Simulation summary

## bare Ru(0001), surface Ru atom (bonded to 9 Ru, and to 2 C of the adsorbate; 0.1 Å above the adsorbate-free surface's top heavy atom; one of 2 alike) beside intact adsorbed thiophene, coverage 0.99 per nm²
r2SCAN on r2SCAN+rVV10 geometries results
remark: at best metastable, as a reacted form is lower
ground-state Bader charge of Ru: 0.09 e
final-state Bader charge of Ru, including the core-hole charge: -0.21 e

## clean RuAl(110), surface Ru atom (bonded to 6 Al and 4 Ru, and to C and O of the adsorbate; 0.1 Å above the adsorbate-free surface's top heavy atom) beside intact adsorbed acetic acid, adsorption density 1.00 nm⁻²
r2SCAN on r2SCAN+rVV10 geometries results
ground-state Bader charge of Ru: -1.19 e
final-state Bader charge of Ru, including the core-hole charge: -1.17 e